Simulation summary

According to DFT-r2SCAN, Sr2Sc2O5 (P4/mmm) has a D_calc of 4.415 g/cm^3, an average nearest-neighbour interatomic distance of 2.178 Å, a lattice parameter a of 4.071 Å, a length of lattice vector c of 7.832 Å and a mean first-shell distance at the Sr site of 2.843 Å.
According to r²SCAN+D3(BJ)-ATM, tetragonal SrCaZr2N4 (strontium calcium zirconium nitride) (P4mm, No. 99) (on the lattice of SrCaTi2N4) has a calculated lowest direct bandgap of 1.521 eV.
At the rev-vdW-DF2 level, trigonal ZnAl2SnO6 (zinc aluminum tin oxide) (P-3m1, No. 164) (+1.6% biaxial strain in the (0001) plane) shows an atomic volume of 11.4 Å³/atom.
At the rev-vdW-DF2 level, ZrNiCuAl (F-43m) (+0.75% biaxial strain in the (001) plane) shows an atomic volume of 14.6 Å³/atom.